DFT results

Q: What does RPBE ΔSCF on r2SCAN+rVV10 geometries give for a surface Mo atom (bonded to O, H and 10 Mo; 1.2 Å below the adsorbate-free surface's top heavy atom; one of 5 alike) beside reacted trisilylamine (split into H6NSi3 (on Mo and O) and 3 × H (on Mo)) on Mo(110) slab with a p(2×1) array of O adatoms in threefold-coordinated hollows (½ monolayer) (0.89 nm⁻² coverage) (remark: its lab check passed, but had no case like this; other products may be lower)?
A: The Mo 3d5/2 BE (vs. E_F, one-point calibration to experiment) is 227.97 eV and the XPS chemical shift of Mo 3d5/2 from the substrate component is 0.08 eV.